Simulation summary

| Crystal | Space group | Functional | Result |
|---|---|---|---|
| MgSr<sub>2</sub>BaSi<sub>2</sub>O<sub>8</sub> | P-3m1 | DFT-LDA | calculated E<sub>g</sub> (direct) 5.197 eV |
| Ba<sub>2</sub>SbH | P4/nmm | HSE12 | calculated band-gap energy 1.35 eV |
| lithium niobite | P6<sub>3</sub>/mmc | HISS | lowest optical phonon frequency at Γ (imaginary shown as negative) 70.50 cm^-1 |
| Sn<sub>2</sub>MgTe<sub>3</sub> | P-3m1 | DFT (PBEsol) | elastic modulus C<sub>33</sub> 68.66 GPa; elastic modulus C<sub>44</sub> 35.60 GPa; Poisson's ratio (Hill) 0.276; isotropic aggregate V<sub>P</sub> 3.687 km s⁻¹; S-wave velocity of the polycrystalline material 2.051 km s⁻¹; θ<sub>D</sub> from elastic constants 220.3 K |